Calculations on CrON (space group No. 12) with r²SCAN shifted to the HSE06 gap yield a theoretical E_onset − E_g of 0.13 eV, a direct absorption onset at α = 10 μm⁻¹ of 1.81 eV, a linear absorption coefficient (direct transitions, 589 nm) of 17 per μm and an ideal solar cell efficiency for a 0.5 μm thick absorber with direct absorption only of 29.2 %.